DFT results

ωB97M-V//ωB97X-D3(BJ) run on gas-phase dissociation TaCl5(NMe3)⁺ (in loosely held pieces) → TaCl4(NMe3)⁺ + Cl (remark: not checked against measurements) finished: dissociation energy (T = 0 K) = 1.61 eV
optB88-vdW//rev-vdW-DF2 run on CH3C(CH)CH(ads) on NiAl(110) with Al/Ni termination (remark: the same calculation in rev-vdW-DF2 missed its lab check) finished: E_form using CH4 gas and H2 gas as references = 4.11 eV
ωB97M-V/SMD//B3LYP-D4 with no outer waters run on [TiOCl(H2O)4]+ (solvent: water), distorted coordination octahedron, total spin 0 finished: IAO net charge q(Ti) = 1.34 e, Knizia IAO charge on the ligated Cl atom = -0.51 e, mean IAO charge of the aqua ligands = 0.19 e, IAO-derived charge on the oxo (=O) ligand = -0.57 e, IAO partial charge of the most positively charged hydrogen atom = 0.452 e
transition-state theory on optB88-vdW//r2SCAN+rVV10 run on clean TiN(100) surface, tetrakis(dimethylamido)hafnium adsorbed on a full inhibitor layer of acetylacetone (enol) (bound by Hacac → C5H7O2* + ½ H2; 3.4 per nm²), less one molecule per cell,, 1.78 nm² periodic slab, gas held at 10 Pa (remark: not checked against measurements; with estimated vibrations) finished: log₁₀ of the equilibrium fractional surface coverage of the undissociated molecule at 250 °C, reactions excluded = -7.3
DFT (PBEsol) run on Ce-doped polar orthorhombic Hf0.5Zr0.5O2 (Pca2₁) with Ce on 6.25% of cation sites, (001) film, εxx = εyy = -3%, single SQS cell (Hf15Zr15Ce2O64) (remark: not checked against measurements) finished: lattice constant a = 5.103 Å, b-axis length = 4.909 Å, cell length c = 5.196 Å
scalar-relativistic LDA run on copper–rhodium neutral-atom pair in isolation, ΔE = E_pair − ΣE_atom, lowest electronic state identified (remark: not checked against measurements) finished: potential energy of interaction with the atoms 0.3 Å apart = 8246.8 eV, potential energy of interaction with the atoms 0.35 Å apart = 5536.4 eV, potential energy of interaction with the atoms 0.4 Å apart = 3830.9 eV, potential energy of interaction with the atoms 0.45 Å apart = 2743.9 eV, potential energy of interaction with the atoms 0.5 Å apart = 2010.8 eV, potential energy of interaction with the atoms 0.6 Å apart = 1046.8 eV
r2SCAN+rVV10 run on Si(100)-(2×1), with one Cl on each dimer atom, reaction HfCl4 → HfCl4 (which only trades Cl with the surface, and is left with no bond to it), 1.18 nm² cell finished: dTS(Cl–Si) of the bond formed in the reaction = 2.40 Å, Si–Cl separation at the saddle point for the bond that breaks = 2.44 Å, lower bound on the magnitude of the imaginary vibrational frequency at the transition state = 52 1/cm, zero-point energy correction to the transition-state energy relative to the separated reactants = 0.01 eV
optB88-vdW//r2SCAN+rVV10 run on amorphous Ta2O5 with 4.7×10¹⁴ OH/cm², reaction O-H* + Hf(NEtMe)4 → O-Hf(NEtMe)3* + HNEtMe (Hf(NEtMe)4 = tetrakis(ethylmethylamido)hafnium), surface cell area 1.27 nm² (remark: not checked against measurements; one patch of a glass that a learned potential made; the slab has a lower form) finished: ΔE_rxn (separated reactants → adsorbed products) = -3.10 eV, ΔEr for non-interacting reactants going to non-interacting products = -1.95 eV, energy required to desorb the gaseous product = 1.15 eV
RPBE on r2SCAN geometries run on RuTi [Pm-3m, cubic], vacancy-assisted copper migration, on the Ti sublattice, in a pair with one Ti vacancy (remark: not checked against measurements; may not be converged with the cell's size) finished: vacancy–solute binding energy, positive for attraction = -0.37 eV
r2SCAN meta-GGA run on amorphous InZnO_x (In/Zn = 1/1), O atom (bonded to 2 In and 2 Zn at 2.01 to 2.26 Å), quenched sample no. 2, free of defects (remark: such values missed their lab check; a learned potential made the glass) finished: nuclear quadrupole coupling constant C_Q of ¹⁷O = 3.39 MHz, η (EFG) = 0.18
r2SCAN-D4//ωB97X-D3(BJ) run on gas-phase DI channel e⁻ + GaHBr2 → 2e⁻ + GaBr2⁺ + H (remark: not checked against measurements) finished: thermodynamic threshold (T = 0 K) = 11.01 eV
r2SCAN+rVV10//rev-vdW-DF2 run on the reaction Ru(acac)2* → Ru(acac)* + acac* on Ru(0001), acac: acetylacetonate (remark: this method puts whole depositions too far uphill) finished: reaction energy with each species adsorbed separately = 0.33 eV
rev-vdW-DF2 run on Ag_Pt defect 4.6 Å below the Pt(111) surface (remark: this method missed its lab check on pure metals) finished: E_f(Ag_Pt) with respect to solid Ag and Pt = 0.11 eV
transition-state theory on ωB97M-V//r2SCAN+rVV10 run on amorphous Al2O3 with 7.2×10¹⁴ OH/cm², reaction AlMe3 → AlMe2* + Me* (AlMe3 = trimethylaluminium) at a full inhibitor layer of aniline (bound by aniline + OH* → C6H6N* + H2O; 4.5 per nm²), less one molecule per cell,, 1.11 nm² periodic slab, gas held at 10 Pa (remark: not checked against measurements; one patch of a glass that a learned potential made; the product can fall back, so it assumes a further step that takes 1 s; the slab has a lower form; with estimated vibrations) finished: log10(net TOF / s⁻¹) at 150 °C, without competing reactions = 0.3, log10(net TOF / s⁻¹) at 250 °C, without competing reactions = -2.3, log10(net TOF / s⁻¹) at 350 °C, without competing reactions = -4.4
RPBE run on fcc Cu, Li_Cu center (remark: the same calculation in PBEsol missed its lab check) finished: relaxation volume = 0.6 Å³, rate of change of formation energy with (111) in-plane biaxial tensile strain = -7 meV/%, strain derivative of the defect formation energy under uniaxial tension along [100] = -1 meV/%
HSE06 hybrid DFT run on I [Immm, orthorhombic], crystal structure from r²SCAN, cell edges a, b, c in order of increasing length (remark: without dispersion, so weakly bound layers or chains may lie too far apart; the lattice has imaginary phonons at 295 K in one or more functionals) finished: ⟨vF⟩ = 14.9 ×10⁵ m/s
scalar-relativistic PBE0 run on hydrogen–magnesium neutral-atom pair in isolation, lowest state found, head-on (180° c.m. scattering), c.m. energies (remark: not checked against measurements) finished: classical turning point at 1000 eV = 0.0998 Å
rev-vdW-DF2 run on hydrogen transfer from adsorbed C2H2 to the Si-terminated (10-11) surface of hexagonal MoSi2 to form adsorbed CHC finished: C–H distance in the transition state, breaking bond = 1.71 Å, abs(ν_imag) at the TS, rigid slab = 995 1/cm, q_ads(TS), net Bader charge = -2.34 e, zero-point energy contribution to the forward activation barrier = -0.16 eV
r2SCAN-D4//ωB97X-D3(BJ) run on gas-phase dissociative ionization e⁻ + IrMe(CO)3 → Ir(CO)3⁺ + CH3 + 2 e⁻ (remark: not checked against measurements) finished: thermodynamic threshold (T = 0 K) = 10.52 eV
r2SCAN-D4//PBE0-D3(BJ) run on the gas-phase reaction Mo(OEt)6 + H2O → Mo(OH)(OEt)5 + EtOH (remark: not checked against measurements) finished: molar enthalpy of reaction, Δ_rH_m, at 298 K = 24.4 kJ mol⁻¹
r2SCAN+rVV10 run on initially unpassivated, dimerized diamond (100) in the symmetric (2×1) structure, after adsorbing 4.0 hydrogen atoms per nm², 1.01 nm² supercell (remark: r2SCAN+rVV10's magnetism here may be an artefact) finished: Q_Bader (mean) of added H bound to 1 C = 0.03 e, d_H-C (avg.), added H bound to 1 C = 1.090 Å
r2SCAN+rVV10 run on free-standing (110) slab of tetragonal (P42/nmc) Hf0.5Zr0.5O2 with 7 cation layers, clean slab, Hf and Zr on alternating planes, indexed to a 3.6 × 3.6 × 5.2 Å bulk cell (remark: not checked against measurements; the film left that phase as it relaxed, and what it became depends on the search) finished: ⟨dM–O⟩ for μ_2-O at the higher-E_vac surface = 2.02 Å, mean QTAIM charge of O coordinated by 2 cations at the surface with the higher vacuum level = -1.27 e, ⟨dM–O⟩ for μ_3-O at the higher-E_vac surface = 2.10 Å, mean QTAIM charge of O coordinated by 3 cations at the surface with the higher vacuum level = -1.32 e
r2SCAN meta-GGA run on amorphous 1:1:4 indium-gallium-zinc oxide, In atom (bonded to 6 O; 3.29 Å from the defect) at interstitial H (charge -1; as H on metal; nearest metals In at 1.8 Å, Ga at 2.4 Å, Zn at 2.6 Å, Zn at 2.7 Å and Ga at 3.3 Å) (remark: such values missed their lab check, which had only other elements; a learned potential made the glass; usually not the lowest form at this charge) finished: ¹¹⁵In quadrupolar coupling constant C_Q = 199 MHz, η (EFG) = 0.18
r2SCAN-D4//ωB97X-D3(BJ) run on the gas-phase ion-pair formation e⁻ + SbFBr → SbBr⁺ + F⁻ + e⁻ (remark: not checked against measurements) finished: thermodynamic threshold (T = 0 K) = 9.36 eV
r2SCAN + Landauer transport run on stack of fcc copper (111) topped by Al8Mo3 (010) in its C2/m phase, listed bottom to top, common cell with 16:1 surface unit cells, peak strain 2.9%, successive crystals' close-packed directions rotated 1° (remark: this method missed its lab check on sharp joins of pure metals; an idealized interface; sensitive to the cell, as the crystal has few channels; it has moments that may be an artifact) finished: area-specific resistance = 28.4 fΩ m², mean reflection coefficient for electrons arriving from the bottom Cu layer = 97.8 %, averaged electron reflection probability from the overlying Al8Mo3 side = 39.8 %, area-normalised Landauer conductance, G/A = 0.02422 ×10¹⁵ S/m²
ωB97M-V without VV10//ωB97X-D3(BJ) run on gaseous WO(OMe)2, name: dimethoxooxotungsten finished: permanent electric dipole moment = 2.51 D
HSE06-D3(BJ)//r2SCAN+rVV10 run on amorphous SiO2 with 4.1×10¹⁴ OH/cm², reaction O-H* + Hf(MeCp)2Me(OMe) → O-Hf(MeCp)2(OMe)* + CH4 (Hf(MeCp)2Me(OMe) = methoxo(methyl)bis(methylcyclopentadienyl)hafnium) at a full inhibitor layer of acetic acid (bound by AcOH + OH* → C2H3O2* + H2O; 3.4 per nm²), less one molecule per cell,, surface cell area 1.45 nm² (remark: not checked against measurements; one patch of a glass that a learned potential made; the slab has a lower form) finished: apparent barrier (transition state vs. separated reactants) = 0.02 eV, Ea from the adsorbed state = 1.14 eV, inhibitor-induced shift in transition-state energy (inhibited minus uninhibited surface, each at its best site) = 0.82 eV, ΔE_rxn (separated reactants → adsorbed products) = -2.35 eV, ΔEr for non-interacting reactants going to non-interacting products = -2.20 eV
r2SCAN+rVV10 run on (111) surface of iridium with 25% of its fcc hollows occupied by oxygen in a 2×2 superstructure, surface Ir atom (bonded to 9 Ir, and to N of the adsorbate; 1.1 Å below the adsorbate-free surface's top heavy atom) beside reacted N2O (split into N2 (on Ir) and O (on Ir)), adsorbate coverage of 0.98 per nm² (remark: other products may be lower) finished: d_min(Ir–Ir) = 2.71 Å, largest bonded Ir–Ir distance = 2.78 Å, r(Ir_surf–N_ads) = 1.94 Å
r2SCAN+rVV10 run on cation-codoped polar orthorhombic ZrO2 containing Sc (12.5% of cation sites) and Nb (12.5% of cation sites), all stresses relaxed to zero, one SQS model Zr24Sc4Nb4O64, homogeneous (not domain-wall) switching with polar and spacer layers swapped finished: average displacement of the anions with respect to the cations = 0.571 Å, effective charge per anion over the polarisation reversal path = -1.98 e
r2SCAN meta-GGA run on amorphous 4:1:1 indium-gallium-zinc oxide, O atom (bonded to 3 In; 3.60 Å from the defect) at interstitial H (charge -1; as a hydroxyl; nearest metals In at 2.3 Å, Zn at 2.4 Å, In at 2.6 Å, In at 2.7 Å and In at 3.4 Å) (remark: not checked against measurements; a learned potential made the glass; it may ionize in a larger cell; metals trap two of the electrons, and in HSE06 such forms are almost never as stable as charge +1; includes a lasting rearrangement of the glass; without the cell's charged background, about 0.2 eV higher per unit of positive charge; with the core hole its sign may differ) finished: initial-state O 1s core-level shift (CLS) from the mean O binding energy in the defect-free film = -0.26 eV, initial-state contribution to the O 1s binding energy shift, referenced to the same atom with no defect present = 0.10 eV
ωB97M-V//r2SCAN+rVV10 run on otherwise adsorbate-free GaAs(110) surface, reaction PH2* → PH* + H* (decomposition of an adsorbed fragment; the group's H moves to a surface As atom that is three or more bonds from its site, and its P atom bonds to a surface Ga atom that is two bonds from its site) at two bonded surface atoms (Ga-PH2 and As-H), 1.35 nm² supercell (remark: r2SCAN+rVV10 missed its lab check on barriers) finished: energy barrier = 2.24 eV, reverse reaction barrier = 0.67 eV
r2SCAN meta-GGA run on zinc-blende CdTe, H_i-As_Te associate, charge 0, C3v symmetry, atom: the defect's H, with 1 As and 1 Cd as neighbours finished: angle at the hydrogen atom between its bonds to As and Cd = 180 °